The (103) surface of CdBeTe2 (I-42d) was studied in r2SCAN+rVV10, where its surface energy equals 0.6 J m-2. Within r²SCAN, the (101) surface plane of Cu5S4 (I-42m) is found to have a surface energy of 0.6 J m-2.